First-principles data

Q: What does rev-vdW-DF2 give for the reaction HfCpNCl2* → HfNCl2* + (Cp)* on Hf/N-terminated HfN(100) (remark: the saddle is mainly another motion than the bond's breaking)?
A: The Hf–C distance in the transition state, breaking bond is 2.41 Å, the TS imaginary mode frequency with a frozen slab (absolute value) is 48 cm⁻¹, the net atomic Bader charges summed over the adsorbate in the transition state is -1.54 e and the ΔE_ZPE‡ for the forward reaction is -0.08 eV.